First-principles data

Q: What does HSE06 on r²SCAN geometries give for an O atom (bonded to 2 In and 1 Ga; to 2 In, 1 Ga and 1 Zn without the defect; 3.72 Å from the defect) at interstitial H (charge -1; as a hydroxyl; nearest metals In at 2.6 Å, Ga at 2.8 Å, In at 2.9 Å, Ga at 3.0 Å and In at 3.1 Å) in amorphous 2:3:1 indium-gallium-zinc oxide (remark: such values missed their lab check; a learned potential made the glass; metals trap two of the electrons, and in HSE06 such forms are almost never as stable as charge +1; includes a lasting rearrangement of the glass)?
A: The NQCC C_Q for ¹⁷O is 5.74 MHz.

Q: What does r2SCAN meta-GGA give for an O atom (bonded to 1 In, 1 Ga and 2 Zn; 2.97 Å from the defect) at an O vacancy holding one H (charge -1; as H on metal; the missing O was bonded to 1 In, 1 Ga and 1 Zn; nearest metals Zn at 1.5 Å, Ga at 1.8 Å, In at 2.0 Å, Ga at 2.7 Å and Zn at 3.5 Å) in amorphous 2:1:1 indium-gallium-zinc oxide (remark: such values missed their lab check; a learned potential made the glass; the structure isn't a minimum in HSE06; it may ionize in a larger cell; metals trap two of the electrons, and in HSE06 such forms are almost never as stable as charge +1)?
A: The NQCC C_Q for ¹⁷O is 2.50 MHz and the quadrupole asymmetry parameter η is 0.40.

Q: What does r2SCAN meta-GGA give for an O atom (bonded to 1 In and 2 Ga; 3.22 Å from the defect) at an O vacancy (charge +2; the missing O was bonded to 2 In and 1 Ga; nearest metals In at 2.3 Å, Ga at 2.6 Å, In at 2.8 Å, Zn at 3.0 Å and In at 3.8 Å) in amorphous 4:1:1 indium-gallium-zinc oxide (remark: such values missed their lab check; a learned potential made the glass; the sign means little, as η is near 1)?
A: The NQCC C_Q for ¹⁷O is 4.96 MHz and the quadrupole asymmetry parameter η is 0.99.

Task: estimate the r2SCAN meta-GGA result for an O atom (bonded to 3 In; 2.84 Å from the defect) at an O vacancy (charge 0; the missing O was bonded to 4 In; nearest metals In at 1.9 Å, In at 2.3 Å, In at 2.6 Å, In at 2.6 Å and In at 2.8 Å) in amorphous In-Ga-Zn oxide (In:Ga:Zn = 3:1:1) (remark: such values missed their lab check; a learned potential made the glass; it may ionize in a larger cell).
Answer: NQCC C_Q for ¹⁷O 5.77 MHz and quadrupole asymmetry parameter η 0.12

Q: What does HSE06 on r²SCAN geometries give for an O atom (bonded to 2 In and 2 Zn; 3.72 Å from the defect) at an O vacancy holding one H (charge -1; as H on metal; the missing O was bonded to 1 In and 3 Zn; nearest metals Zn at 2.0 Å, Zn at 2.2 Å, In at 2.2 Å, Zn at 2.4 Å and Zn at 3.2 Å) in amorphous 2:1:3 indium-gallium-zinc oxide (remark: such values missed their lab check; a learned potential made the glass; it may ionize in a larger cell; metals trap two of the electrons, and in HSE06 such forms are almost never as stable as charge +1)?
A: The NQCC C_Q for ¹⁷O is 2.21 MHz.

Task: estimate the r2SCAN meta-GGA result for an O atom (bonded to 2 Ga and 2 Zn at 1.85 to 2.36 Å) in non-crystalline Ga-Zn oxide of metal composition Ga:Zn = 1:1 (melt-quench model no. 4, without defects) (remark: such values missed their lab check; a learned potential made the glass).
Answer: NQCC C_Q for ¹⁷O 3.64 MHz and quadrupole asymmetry parameter η 0.84

Q: What does HSE06 on r²SCAN geometries give for an O atom (bonded to 3 In and 1 Zn at 2.03 to 2.54 Å) in non-crystalline In-Zn oxide of metal composition In:Zn = 1:1 (melt-quench model no. 5, without defects) (remark: such values missed their lab check; a learned potential made the glass)?
A: The NQCC C_Q for ¹⁷O is 3.08 MHz.

Task: estimate the HSE06 on r²SCAN geometries result for an O atom (bonded to 3 Ga; 3.65 Å from the defect) (the higher in coupling of 2 such) at an O vacancy holding two H (charge +2; as one H on metal and a hydroxyl; the missing O was bonded to 2 Ga and 1 Zn; nearest metals Ga at 1.9 Å, Ga at 2.2 Å, Zn at 2.6 Å, Ga at 3.0 Å and Ga at 3.6 Å) in amorphous 1:4:1 indium-gallium-zinc oxide (remark: such values missed their lab check; a learned potential made the glass).
Answer: NQCC C_Q for ¹⁷O 6.42 MHz

Q: What does HSE06 on r²SCAN geometries give for an O atom (bonded to 2 In and 2 Zn; 3.75 Å from the defect) at an O vacancy holding one H (charge +1; as H on metal; the missing O was bonded to 2 In, 1 Ga and 1 Zn; nearest metals Ga at 1.8 Å, Zn at 2.1 Å, In at 2.2 Å, In at 2.5 Å and In at 3.4 Å) in amorphous 3:2:1 indium-gallium-zinc oxide (remark: such values missed their lab check; a learned potential made the glass)?
A: The NQCC C_Q for ¹⁷O is -1.79 MHz.

Q: What does r2SCAN meta-GGA give for an O atom (bonded to 3 In; 2.56 Å from the defect) at interstitial H (charge -1; as H on metal; nearest metals In at 1.8 Å, In at 1.9 Å, In at 3.0 Å, In at 3.1 Å and In at 3.1 Å) in non-crystalline In-Ga oxide of metal composition In:Ga = 3:1 (remark: such values missed their lab check; a learned potential made the glass; usually not the lowest form at this charge)?
A: The NQCC C_Q for ¹⁷O is 2.83 MHz and the quadrupole asymmetry parameter η is 0.89.

Q: What does HSE06 on r²SCAN geometries give for an O atom (bonded to 1 In and 3 Zn; 3.44 Å from the defect) at an O vacancy holding two H (charge +2; as one H on metal and a hydroxyl; the missing O was bonded to 1 In and 3 Zn; nearest metals In at 1.9 Å, Zn at 2.2 Å, Zn at 2.2 Å, Zn at 2.3 Å and In at 3.3 Å) in non-crystalline In-Zn oxide of metal composition In:Zn = 1:3 (remark: such values missed their lab check; a learned potential made the glass)?
A: The NQCC C_Q for ¹⁷O is -3.06 MHz.

Q: What does LAK on r²SCAN geometries give for an O atom (neighbours Zn at 1.91 Å (which has 4 O), In at 2.09 Å (5 O), In at 2.10 Å (5 O); 1.72 Å from the defect) at an O vacancy (charge +2; the missing O was bonded to 3 In and 1 Zn; nearest metals Zn at 2.4 Å, In at 2.4 Å, In at 2.5 Å, In at 2.7 Å and In at 2.9 Å) in amorphous 1:3:6 indium-gallium-zinc oxide (remark: such values missed their lab check; a learned potential made the glass; includes a lasting rearrangement of the glass)?
A: The NQCC C_Q for ¹⁷O is 4.65 MHz and the quadrupole asymmetry parameter η is 0.16.

Task: estimate the r2SCAN meta-GGA result for an O atom (bonded to 3 In and 1 Zn; 3.85 Å from the defect) at interstitial H (charge -1; as H on metal; nearest metals In at 1.7 Å, In at 2.0 Å, In at 3.1 Å, In at 3.5 Å and Ga at 3.7 Å) in amorphous 10:1:1 indium-gallium-zinc oxide (remark: such values missed their lab check; a learned potential made the glass; usually not the lowest form at this charge).
Answer: NQCC C_Q for ¹⁷O 1.88 MHz and quadrupole asymmetry parameter η 0.67

Task: estimate the r2SCAN meta-GGA result for an O atom (bonded to 3 Ga at 1.88 to 2.08 Å) in non-crystalline In-Ga oxide of metal composition In:Ga = 1:5 (melt-quench model no. 5, without defects) (remark: such values missed their lab check; a learned potential made the glass).
Answer: NQCC C_Q for ¹⁷O 4.25 MHz and quadrupole asymmetry parameter η 0.43

Task: estimate the HSE06 on r²SCAN geometries result for an O atom (bonded to 2 In and 1 Ga; 2.71 Å from the defect) at an O vacancy holding one H (charge -1; as H on metal; the missing O was bonded to 3 In and 1 Ga; nearest metals Ga at 1.8 Å, In at 2.2 Å, In at 2.4 Å, In at 2.7 Å and Ga at 2.8 Å) in non-crystalline In-Ga oxide of metal composition In:Ga = 1:2 (remark: such values missed their lab check; a learned potential made the glass; metals trap two of the electrons, and in HSE06 such forms are almost never as stable as charge +1; includes a lasting rearrangement of the glass).
Answer: NQCC C_Q for ¹⁷O 5.35 MHz

Task: estimate the r2SCAN meta-GGA result for an O atom (bonded to 2 In and 2 Zn; 3.08 Å from the defect) at an O vacancy holding one H (charge +1; as H on metal; the missing O was bonded to 1 Ga and 2 Zn; nearest metals Ga at 1.8 Å, Zn at 2.1 Å, Zn at 2.8 Å, Zn at 3.2 Å and Zn at 3.3 Å) in amorphous 1:1:4 indium-gallium-zinc oxide (remark: such values missed their lab check; a learned potential made the glass; the sign means little, as η is near 1).
Answer: NQCC C_Q for ¹⁷O -2.53 MHz and quadrupole asymmetry parameter η 0.96

Q: What does r2SCAN meta-GGA give for an O atom (bonded to 2 Ga and 1 Zn; 3.43 Å from the defect) at an O vacancy (charge +2; the missing O was bonded to 1 Ga and 2 Zn; nearest metals Zn at 2.2 Å, Ga at 2.7 Å, Zn at 2.8 Å, Zn at 3.0 Å and Ga at 3.5 Å) in amorphous InGaZnO<sub>4</sub> generated with a cooling rate of 3 K/ps (remark: such values missed their lab check; a learned potential made the glass; includes a lasting rearrangement of the glass)?
A: The NQCC C_Q for ¹⁷O is 5.75 MHz and the quadrupole asymmetry parameter η is 0.36.

Q: What does r2SCAN meta-GGA give for an O atom (bonded to 2 Ga and 1 Zn at 1.85 to 1.98 Å) (the lower in coupling of 2 such) in amorphous Ga-Zn oxide (Ga:Zn = 2:1) (defect-free, quenched sample 3) (remark: such values missed their lab check; a learned potential made the glass)?
A: The NQCC C_Q for ¹⁷O is 3.71 MHz and the quadrupole asymmetry parameter η is 0.33.

Q: What does HSE06 on r²SCAN geometries give for an O atom (bonded to 3 In and 1 Zn at 2.12 to 2.48 Å) in amorphous 5:1:3 indium-gallium-zinc oxide (melt-quench model no. 6, without defects) (remark: such values missed their lab check; a learned potential made the glass)?
A: The NQCC C_Q for ¹⁷O is 3.16 MHz.

Q: What does r2SCAN meta-GGA give for an O atom (bonded to 1 In and 2 Zn; to 2 In and 1 Zn without the defect; 2.73 Å from the defect) at interstitial H (charge -1; as a hydroxyl; nearest metals Zn at 2.5 Å, In at 2.8 Å, Zn at 2.9 Å, Zn at 3.1 Å and In at 3.1 Å) in amorphous In-Zn oxide (In:Zn = 1:2) (remark: such values missed their lab check; a learned potential made the glass; it may ionize in a larger cell; metals trap two of the electrons, and in HSE06 such forms are almost never as stable as charge +1)?
A: The NQCC C_Q for ¹⁷O is 4.35 MHz and the quadrupole asymmetry parameter η is 0.37.

Q: What does LAK on r²SCAN geometries give for an O atom (bonded to 3 In and 1 Zn; 2.85 Å from the defect) at interstitial H (charge -1; as a hydroxyl; nearest metals Zn at 2.5 Å, In at 2.6 Å, In at 2.6 Å, Zn at 2.7 Å and In at 2.9 Å) in non-crystalline In-Zn oxide of metal composition In:Zn = 2:1 (remark: such values missed their lab check; a learned potential made the glass; it may ionize in a larger cell; metals trap two of the electrons, and in HSE06 such forms are almost never as stable as charge +1; includes a lasting rearrangement of the glass)?
A: The NQCC C_Q for ¹⁷O is -2.78 MHz.

Task: estimate the LAK on r²SCAN geometries result for an O atom (bonded to 2 In and 2 Zn; to 1 In and 2 Zn without the defect; 2.72 Å from the defect) at interstitial H (charge -1; as H on metal; nearest metals Zn at 1.7 Å, Zn at 1.7 Å, In at 3.2 Å, In at 3.2 Å and Zn at 3.5 Å) in amorphous 2:1:2 indium-gallium-zinc oxide (remark: such values missed their lab check; a learned potential made the glass; usually not the lowest form at this charge).
Answer: NQCC C_Q for ¹⁷O -1.95 MHz

Task: estimate the LAK on r²SCAN geometries result for an O atom (bonded to 2 Ga and 1 Zn; 2.55 Å from the defect) (the higher in coupling of 2 such) at interstitial H (charge -1; as H on metal; nearest metals Ga at 1.8 Å, In at 2.1 Å, Ga at 2.5 Å, Zn at 2.6 Å and Ga at 2.6 Å) in amorphous 1:3:2 indium-gallium-zinc oxide (remark: such values missed their lab check; a learned potential made the glass; usually not the lowest form at this charge).
Answer: NQCC C_Q for ¹⁷O 5.41 MHz

Q: What does HSE06 on r²SCAN geometries give for an O atom (bonded to 2 In, 1 Ga and 1 Zn; 2.63 Å from the defect) at an O vacancy holding two H (charge +2; as one H on metal and a hydroxyl; the missing O was bonded to 1 In, 1 Ga and 2 Zn; nearest metals Zn at 2.0 Å, Zn at 2.0 Å, In at 2.2 Å, Ga at 2.4 Å and Zn at 3.4 Å) in amorphous In-Ga-Zn oxide (In:Ga:Zn = 1:1:2) (remark: such values missed their lab check; a learned potential made the glass)?
A: The NQCC C_Q for ¹⁷O is 2.17 MHz.

Task: estimate the HSE06 on r²SCAN geometries result for an O atom (bonded to 3 In and 1 Zn; 3.26 Å from the defect) at an O vacancy holding one H (charge +1; as H on metal; the missing O was bonded to 4 In; nearest metals In at 2.1 Å, In at 2.2 Å, In at 2.2 Å, In at 2.4 Å and In at 3.8 Å) in non-crystalline In-Zn oxide of metal composition In:Zn = 5:1 (remark: such values missed their lab check; a learned potential made the glass; includes a lasting rearrangement of the glass).
Answer: NQCC C_Q for ¹⁷O -3.45 MHz

Task: estimate the r2SCAN meta-GGA result for an O atom (bonded to 4 Zn; 3.13 Å from the defect) at an O vacancy with one H 2.3 Å away (charge -1; as H on metal; the missing O was bonded to 1 In and 4 Zn; the metals nearest to the vacant site are Zn at 1.5 Å, Zn at 1.7 Å, Zn at 2.0 Å, Zn at 2.4 Å and In at 2.4 Å) in non-crystalline In-Zn oxide of metal composition In:Zn = 1:5 (remark: such values missed their lab check; a learned potential made the glass; it may ionize in a larger cell; metals trap two of the electrons, and in HSE06 such forms are almost never as stable as charge +1).
Answer: NQCC C_Q for ¹⁷O 2.95 MHz and quadrupole asymmetry parameter η 0.85

Q: What does HSE06 on r²SCAN geometries give for an O atom (bonded to 3 Ga; 2.65 Å from the defect) at an O vacancy (charge +2; the missing O was bonded to 4 Ga; nearest metals Ga at 2.1 Å, Ga at 2.1 Å, Ga at 2.3 Å, Ga at 2.4 Å and Ga at 3.1 Å) in amorphous-phase Ga<sub>2</sub>O<sub>3</sub> (remark: such values missed their lab check; a learned potential made the glass)?
A: The NQCC C_Q for ¹⁷O is 6.21 MHz.

Task: estimate the r2SCAN meta-GGA result for an O atom (bonded to 1 In and 2 Ga at 1.83 to 2.17 Å) (the lower in coupling of 2 such) in amorphous 1:2:1 indium-gallium-zinc oxide (melt-quench model no. 5, without defects) (remark: such values missed their lab check; a learned potential made the glass).
Answer: NQCC C_Q for ¹⁷O 5.34 MHz and quadrupole asymmetry parameter η 0.37

Task: estimate the HSE06 on r²SCAN geometries result for an O atom (bonded to 1 Ga and 3 Zn; 3.13 Å from the defect) at an O vacancy holding one H (charge -1; as H on metal; the missing O was bonded to 1 Ga and 2 Zn; nearest metals Zn at 1.3 Å, Zn at 2.0 Å, Ga at 2.7 Å, Ga at 3.2 Å and Ga at 3.4 Å) in non-crystalline Ga-Zn oxide of metal composition Ga:Zn = 1:2 (remark: such values missed their lab check; a learned potential made the glass; metals trap two of the electrons, and in HSE06 such forms are almost never as stable as charge +1).
Answer: NQCC C_Q for ¹⁷O 2.96 MHz

Q: What does HSE06 on r²SCAN geometries give for an O atom (of a hydroxyl; neighbours Ga at 1.92 Å (which has 5 O), Ga at 2.17 Å (5 O); H at 0.970 Å; 0.97 Å from the defect) at interstitial H (charge -1; as a hydroxyl; nearest metals Ga at 2.3 Å, Ga at 2.3 Å, Zn at 3.0 Å, Ga at 3.0 Å and Ga at 3.1 Å) in non-crystalline Ga-Zn oxide of metal composition Ga:Zn = 5:1 (remark: such values missed their lab check; a learned potential made the glass; the structure isn't a minimum in HSE06; metals trap two of the electrons)?
A: The NQCC C_Q for ¹⁷O is 6.43 MHz and the quadrupole asymmetry parameter η is 0.75.